We ran SevenNet-l3i5 (machine-learned potential) on ZrMoPd$_{6}$ in Pmm2 and found that its volume is 16.0 Å³ per atom.